First-principles data

compound, symmetry, functional, calculated electronic band gap [eV]
BaRh₂Si, "R3̄m, no. 166", SCAN+rVV10, 0.00